First-principles data

Q: What does GGA-PBEsol give for the band of the rock of CH3 bonded to Si (mixed with the antisymmetric Si-C stretch of CH3 bonded to Si; the 2nd highest in wavenumber of 3 such; 2 modes per cell) at the reacting site before the step O-SiMe3* + InMe3 → O-InMe2* + SiMe4 (earlier: SiMe3(NMe2) binds at O-H and loses NMe2 as HNMe2) on OH-terminated α-cristobalite SiO$_{2}$(101) with 4.9 single Si-OH groups per nm² (computational cell 1.6 nm² in area) (remark: not checked against measurements)?
A: The infrared intensity per cell for polarization perpendicular to the surface is 0.0 km/mol.